First-principles data

AlAsS2Se2 in P-4 by PBE+D3(BJ) => length of lattice vector a 6.108 Å, cell parameter along the c axis 8.366 Å